Simulation summary

| Compound | Space group | Functional | Result |
|---|---|---|---|
| Ce3AlCrS7 | P6_3, no. 173 | r²SCAN | mean atoms-in-molecules (AIM) basin volume for Ce 20.2 Å³; mean atoms-in-molecules (AIM) basin volume for Al 4.9 Å³; mean atoms-in-molecules (AIM) basin volume for Cr 10.6 Å³; mean atoms-in-molecules (AIM) basin volume for S 27.7 Å³ |
| CaPdSb | Pnma | r²SCAN | mean atoms-in-molecules (AIM) basin volume for Ca 14.0 Å³; mean atoms-in-molecules (AIM) basin volume for Pd 24.2 Å³; mean atoms-in-molecules (AIM) basin volume for Sb 29.8 Å³ |
| BaSr3Au4 | Im-3m | r²SCAN | mean atoms-in-molecules (AIM) basin volume for Ba 25.8 Å³; mean atoms-in-molecules (AIM) basin volume for Sr 19.9 Å³; mean atoms-in-molecules (AIM) basin volume for Au 35.9 Å³ |
| Ba2In2Bi3 | C2/m, no. 12 | r²SCAN+rVV10 | mean atoms-in-molecules (AIM) basin volume for Ba 30.7 Å³; mean atoms-in-molecules (AIM) basin volume for In 30.3 Å³; mean atoms-in-molecules (AIM) basin volume for Bi 46.5 Å³ |
| FrAgCl2 | Cmcm, no. 63 | r²SCAN+rVV10 | mean atoms-in-molecules (AIM) basin volume for Fr 40.1 Å³; mean atoms-in-molecules (AIM) basin volume for Ag 21.1 Å³; mean atoms-in-molecules (AIM) basin volume for Cl 29.2 Å³ |
| Cs4CaGe3Br12 | Im-3m, no. 229 | r²SCAN+rVV10 | mean atoms-in-molecules (AIM) basin volume for Cs 39.8 Å³; mean atoms-in-molecules (AIM) basin volume for Ca 13.1 Å³; mean atoms-in-molecules (AIM) basin volume for Ge 16.9 Å³; mean atoms-in-molecules (AIM) basin volume for Br 38.3 Å³ |
| ordered Sr0.5Ca0.5Ga | Cmcm, no. 63 | r²SCAN | mean atoms-in-molecules (AIM) basin volume for Sr 24.0 Å³; mean atoms-in-molecules (AIM) basin volume for Ca 16.4 Å³; mean atoms-in-molecules (AIM) basin volume for Ga 37.8 Å³ |
| TlCeMnS3 | Pnma, no. 62 | r²SCAN | mean atoms-in-molecules (AIM) basin volume for Tl 29.4 Å³; mean atoms-in-molecules (AIM) basin volume for Ce 20.6 Å³; mean atoms-in-molecules (AIM) basin volume for Mn 12.7 Å³; mean atoms-in-molecules (AIM) basin volume for S 28.2 Å³ |